| Compound | Symmetry | System | Method | Calculated band gap Eg [eV] |
|---|---|---|---|---|
| trigonal HfSSe | P-3m1, No. 164 | two-dimensional crystal, 1 layer | PBE+D3(BJ) | 0.7 |
| silicon phosphide | - | two-dimensional crystal | PBEsol+D3 | 1.8 |